First-principles data

Crystal	Symmetry	System	Method	Remark	Result
Ba2CaB6O12	R-3c	hole transport	r2SCAN with spin–orbit coupling	-	Seebeck coefficient S at T = 600 K and doping concentration 1e+18 cm⁻³ 764 uV/K; Seebeck coefficient S at T = 600 K and doping concentration 1e+19 cm⁻³ 566 uV/K; Seebeck coefficient S at T = 600 K and doping concentration 1e+20 cm⁻³ 367 uV/K; Seebeck coefficient S at T = 600 K and doping concentration 1e+21 cm⁻³ 164 uV/K
rock-salt VN	Fm-3m	-	r2SCAN meta-GGA	-	vibrational free energy at 50 K 67 meV/atom; vibrational free energy at 100 K 67 meV/atom; vibrational free energy at 200 K 59 meV/atom; vibrational free energy at 298 K 45 meV/atom; vibrational free energy at 600 K -35 meV/atom; vibrational free energy at 1000 K -196 meV/atom
SmMgIn	P-62m	-	r2SCAN with spin–orbit coupling	The undoped crystal's own electrons and holes change the coefficient by 10 μV/K or more up to 10²⁰ per cm³ at 300 K, up to 10²¹ at 600 K and up to 10²¹ at 900 K, and the second set's often at heavier doping and lower temperature too. Those values, of which some even have their sign reversed, hang on the overlap, and on giving electrons and holes the same relaxation time. r2SCAN can close a real gap. In the DFT code and without spin-orbit coupling, HSE06 gives these bands no gap	S_undoped(300 K) -15 uV/K; S_undoped(600 K) -26 uV/K; S_undoped(900 K) -24 uV/K
SnGeS2	Pmc21	-	r2SCAN and r2SCAN+rVV10	-	high-frequency dielectric constant ε∞ 11.9; ε_ionic 14.0; real part of the refractive index 3.45; refractive index anisotropy (Δn) 0.207; sub-bandgap reflectance 0.303; electronic polarisability 17.0 Å³ per formula unit
YFe4Al8	I4/mmm	-	r2SCAN meta-GGA	without LO-TO splitting	highest Γ-point phonon frequency 387 cm-1
lanthanum oxysulfide (La2O2S)	P63/mmc	-	r2SCAN meta-GGA	-	average on-site force constant of La 184 N/m; average on-site force constant of O 120 N/m; average on-site force constant of S 84 N/m
rutile germanium oxide	P42/mnm	600 K	r2SCAN meta-GGA	-	ω at 50% κph accumulation 143 cm-1; ω at 90% κph accumulation 353 cm-1
Cs2NaScP2	Ibam	300 K	r2SCAN+rVV10	-	median phonon group velocity (heat-carrying modes, minimum-κ direction) 1.3 km/s; median lifetime of phonons carrying heat along the worst-conducting direction 15 ps